First-principles data

According to r2SCAN, an O atom (bonded to 1 In and 3 Zn; 2.99 Å from the defect) at an O vacancy (charge 0; the missing O was bonded to 1 In and 3 Zn; nearest metals Zn at 1.3 Å, Zn at 1.5 Å, Zn at 2.1 Å, In at 2.6 Å and In at 3.4 Å) in amorphous InZnO_x (In/Zn = 1/5) (remark: not checked against measurements; a learned potential made the glass; includes a lasting rearrangement of the glass; with the core hole its sign may differ) has an initial-state O 1s binding-energy shift (relative to its element's mean in the defect-free film) of -0.10 eV and an initial-state O 1s binding-energy shift (relative to the same atom without the defect) of -0.14 eV. At the HSE06 on r2SCAN geometries level, a Ga atom (bonded to 4 O; 3.30 Å from the defect) at interstitial H (charge -1; as H on metal; nearest metals Ga at 1.6 Å, In at 1.9 Å, Ga at 2.9 Å, Ga at 3.3 Å and In at 3.6 Å) in amorphous InGaO_x (In/Ga = 1/2) (remark: such values missed their lab check; a learned potential made the glass; usually not the lowest form at this charge) shows a quadrupole coupling C_Q of ⁷¹Ga of -23.0 MHz.